Calculated properties

1. 4H-zinc monoselenide, +3.6% (0001) biaxial strain: GLLB-SC calculated E_gap 1.94 eV [experimental value: unstrained ZnSe (zincblende, F-43m): band gap 2.7 eV (298 K)]
2. GeBiSbTe4 (space group No. 12): DFT-PBEsol volume 29.6 Å3/atom